the aqueous reaction H2O2 + Si(GeH3)(OSiH3)3 → H2O + Si(OGeH3)(OSiH3)3, undissociated molecules at 1 mol/L in pure water, no explicit solvent | LC-ωPBE-D3(BJ)/SMD//B3LYP-D4 (remark: checked against only a few measurements) | ΔG_rxn at 25 °C: -467.4 kJ mol⁻¹
reaction SiH(NH2)3 + H2O → Si(OH)(NH2)3 + H2 in aqueous solution, solutes in molecular (undissociated) form, 1 M in pure water, implicit solvation only | ωB97M-V/SMD//B3LYP-D4 (remark: checked against only a few measurements) | ΔG_rxn at 25 °C: -89.1 kJ mol⁻¹ | change in electronic energy on reaction: -78.2 kJ mol⁻¹